{"formula": "zinc-blende ZnS", "sg": "F-43m", "case": "C on Zn's site", "xc": "r2SCAN with HSE06 band edges", "remark": "the host's gap may be too narrow", "(2+/+) defect level above the top of the valence band [eV]": 0.74, "(2+/+) defect level below the bottom of the conduction band [eV]": 2.64, "(+/0) defect level above the top of the valence band [eV]": 1.90, "(+/0) defect level below the bottom of the conduction band [eV]": 1.48, "(0/−) defect level above the top of the valence band [eV]": 2.22, "(0/−) defect level below the bottom of the conduction band [eV]": 1.15}
{"formula": "hydrolysis of the Si–C bond of Si(OH)3-CH3 (a low-k organosilicate cluster model) in aqueous solution", "case": "dissociative pathway, +6 explicit H2O, plain water", "xc": "ωB97M-V/C-PCM//B3LYP-D4", "remark": "this method missed its lab check; no saddle was found, so a constrained structure stands in for it", "Gibbs energy of the Si–O bond-forming transition state (TS2) at 25 °C measured from the reactants at infinite separation [kJ/mol]": 130.4}
{"formula": "adatom of Ni on free-standing puckered monolayer GeSe", "xc": "hybrid DFT (HSE06)", "remark": "a charge is only barely stable", "stable charge state, max. [e]": 1, "lowest stable charge state [e]": -2}
{"formula": "Al2Pt", "sg": "Fm-3m, cubic", "case": "migration of the chlorine interstitial, resting configuration: Cl substitutes for Pt and expels it, in 1 bar HCl + 1 bar H2, ideal dilute solution without compound formation", "xc": "r2SCAN+rVV10 + harmonic transition-state theory on rescaled r2SCAN geometries and vibrations", "remark": "not checked against measurements; the lowest interstitial has a host atom off its site, which may take a high barrier to reach; in the undisturbed crystal it would dissolve less, bind to vacancies much more strongly and perhaps move faster; an unconverged hop may be higher; reaching this path from the most stable site may cost more", "log10 P (permeability in atoms/m/s, T = 100 °C)": -29.5, "log10 P (permeability in atoms/m/s, T = 400 °C)": -8.4, "log10 P (permeability in atoms/m/s, T = 800 °C)": 1.5}
{"formula": "monoclinic HfO2", "sg": "P21/c", "case": "In on Hf's site next to N on O's site, charge -1, spin 1/2, on the O site with 3 Hf at a mean 2.08 Å, about C1 symmetry, nucleus: Hf with 6 O at 2.04 to 2.23 Å and 1 N at 2.10 Å, 2.1 Å from the atom with the most spin", "xc": "r2SCAN on HSE06 geometries", "remark": "this charge is never the stable one; the isotropic part lacks core polarization", "Hf-177 isotropic HFCC [MHz]": -29.3, "¹⁷⁷Hf dipolar HFC A_dip (A∥ = A_iso + 2A_dip) [MHz]": 0.97}
{"formula": "Sb substituting for Ta in amorphous Ta40W35Si25", "case": "averaged over the different sites", "xc": "RPBE on r2SCAN geometries", "remark": "not checked against measurements; a learned potential made the glass; only 2 sites gave a value", "E_sub with μ_Sb and μ_Ta set to the bulk elements [eV]": 2.18}
{"formula": "α-PdCl2(110)", "case": "reaction Pd(C2H5)* + Cl* + C2H6(g) → Pd(C2H5)2* + HCl(g) at a top Pd atom (originally bonded to 4 Cl), 1.55 nm² cell", "xc": "r2SCAN+rVV10", "remark": "not checked against measurements; a state may be metastable", "ΔE_uptake of the ligand [eV]": 1.33}
{"formula": "amorphous In-Ga oxide (In:Ga = 1:2)", "case": "Ga atom (bonded to 6 O; to 5 O without the defect; 2.49 Å from the defect) at interstitial H (charge -1; as a hydroxyl; nearest metals Ga at 2.5 Å, Ga at 2.5 Å, Ga at 2.5 Å, Ga at 2.6 Å and In at 2.8 Å)", "xc": "DFT (r2SCAN)", "remark": "such values missed their lab check; a learned potential made the glass; metals trap two of the electrons, and in HSE06 such forms are almost never as stable as charge +1; includes a lasting rearrangement of the glass", "⁷¹Ga QCC (C_Q) [MHz]": -19.2, "asymmetry ηQ of the quadrupole coupling tensor": 0.81}
{"formula": "AlTi", "sg": "P4/mmm, tetragonal", "case": "L1₀, compressive loading along [110], remaining stress components relaxed to zero", "xc": "DFT (PBEsol)", "compressive Cauchy stress at a compressive strain of 0.8% [GPa]": 1.27, "compressive Cauchy stress at a compressive strain of 2% [GPa]": 3.32, "compressive Cauchy stress at a compressive strain of 4% [GPa]": 7.23, "compressive Cauchy stress at a compressive strain of 6% [GPa]": 11.8, "compressive Cauchy stress at a compressive strain of 8% [GPa]": 16.8, "compressive Cauchy stress at a compressive strain of 10% [GPa]": 22.2}
{"formula": "AlI3 on hfac-precovered (2.2 nm⁻²) Al-terminated θ-CuAl2(001)", "case": "1.83 nm² cell, hfac: hexafluoroacetylacetonate", "xc": "rev-vdW-DF2", "remark": "the surface itself rearranges; the layer rearranges into a higher form than its reference, and a lower one may exist; an adsorbed state may be short-lived; the layer has a lower arrangement that the search missed; the search may have missed a lower arrangement of the layer", "shortest I-Al distance (adsorbate I, surface Al) [Å]": 2.84, "longest Al–I bond in the adsorbed species [Å]": 2.66}
{"formula": "zinc-blende ZnSe", "sg": "F-43m, cubic", "case": "vacancy-nitrogen pair (VSe–NSe), defect charge of -1", "xc": "DFT (r2SCAN)", "remark": "such values missed their lab check, which had only other elements", "Zn 2p XPS binding energy shift from the pristine host (initial-state approximation, one atom 1.6 Å away from the defect center) [eV]": -0.24, "Zn 2p ΔBE (initial state, defective minus perfect crystal, 2-atom average at 2.8 Å from the defect center) [eV]": -0.74, "Zn 2p ΔBE (initial state, defective minus perfect crystal, 2-atom average at 2.9 Å from the defect center) [eV]": -0.15, "Se 3d ΔBE (initial state, defective minus perfect crystal, 2-atom average at 3.2 Å from the defect center) [eV]": -0.37, "Zn 2p XPS binding energy shift from the pristine host (initial-state approximation, one atom 3.7 Å away from the defect center) [eV]": -0.14, "Zn 2p XPS binding energy shift from the pristine host (initial-state approximation, one atom 3.9 Å away from the defect center) [eV]": -0.65}
{"formula": "volume diffusion of platinum in copper", "xc": "DFT (r2SCAN)", "remark": "this method missed its lab check", "Arrhenius activation energy for diffusion, including any point-defect formation term [eV]": 2.31}
{"formula": "the aqueous cleavage of the Sn-O bond of Sn(OH)3-OSn(OH)2CH3 (a cluster model of a tin-oxo resist) by H2O2 (keeping its O-O bond)", "case": "3 further explicit waters, etchant at 1 mol/L, a path on which the metal first binds the new group", "xc": "ωB97M-V/SMD//B3LYP-D4", "remark": "this method missed its lab check; in ωB97M-V/SMD it lies below a neighboring minimum, so is no barrier from that side; includes the metal's uptake of water; the metal may hold too few waters; forms with a further bridge, which can be much lower, were left out", "ΔG(separated reactants → TS2) at 25 °C (H transfer) [kJ/mol]": -46.9}
{"formula": "wurtzite ZnO", "case": "sodium-nitrogen pair (NaZn–NO), charge +2, spin 1, about C1 symmetry, nucleus: Zn with 3 O at 1.93 Å and 1 N at 2.08 Å, 2.08 Å from the atom with the most spin", "xc": "PBEsol on HSE06 geometries", "⁶⁷Zn quadrupolar coupling constant CQ [MHz]": 30.1, "∫(ρ↑ − ρ↓) dV over the atom's Voronoi cell [electrons]": 0.066}
{"formula": "fivefold-coordinated site on GaF3(01-12)", "case": "reaction Ga(NH2)* + F* + NH3(g) → Ga(NH2)2* + HF(g) at a top Ga atom (originally bonded to 5 F), 2.01 nm² surface cell", "xc": "HSE06-D3(BJ)//r2SCAN+rVV10", "remark": "not checked against measurements; a state may be metastable", "ΔE_uptake of the ligand [eV]": 0.10}
{"formula": "O diffusion along the coincident-site Rh(111)/TaN(0001) heterointerface (N-terminated, WC-type TaN)", "case": "domain-matched at 16:13 surface unit cells, 13.9° twist, TaN carrying strains of 1.5% and 1.5%", "xc": "DFT (PBEsol)", "remark": "the same calculation in r2SCAN missed its lab check; an idealized interface", "Em of interstitial O along [-101] [eV]": 1.40, "Em of interstitial O along [1-21] [eV]": 1.40}